| Compound | Symmetry | Functional | Remark | Formation energy per atom [eV/atom] |
|---|---|---|---|---|
| Y2NiPtGa4Al8 | I4/mmm, #139 | SevenNet-l3i5 (machine-learned potential) | - | -0.58 |
| LaCoIn6 | P4/mmm, #123 | HSE06 hybrid DFT | - | -0.16 |
| Mg4SSe2Te | R3m | PET-MAD-S 1.6 (machine-learned potential) | - | -1.39 |
| Fe5Pt2PdNi2 | P4/mmm, #123 | SCAN+rVV10 | doubtful: it includes the strain energy of another functional's geometry | -0.26 |
| LaPd3Ge | Imma, #74 | vdW-DF-cx | doubtful: it includes the strain energy of another functional's geometry | -0.67 |
| Pb2BeSnTe4 | P2/m | SevenNet-l3i5 (machine-learned potential) | - | -0.18 |
| HoIn2O4Cl | P4/mmm, #123 | DFT (PBEsol) | - | -1.87 |
| ZrWGe | P4/nmm, #129 | RPA@r2SCAN | - | -0.47 |
| μ-Nb6Ni7 | - | optB86b-vdW | doubtful: it includes the strain energy of another functional's geometry | -0.22 |
| In3Al3As2Sb4 | P3m1, #156 | r2SCAN meta-GGA | - | -0.29 |
| LaIrIn2 | Cmcm, #63 | TM | doubtful: it includes the strain energy of another functional's geometry | -0.49 |
| MnCuGa2 | P4/mmm | MACE-MPA-0 (machine-learned potential) | - | -0.08 |
| TiNbCo2Cu | Ama2, #40 | r2SCAN meta-GGA | - | -0.06 |
| W2B3 | Cmcm, #63 | r2SCAN+rVV10 | - | -0.20 |
| CoNiAs | F-43m, #216 | OFR2 | - | -0.18 |
| Sc3InS6 | Cmc2_1, #36 | DFT (PBEsol) | - | -1.55 |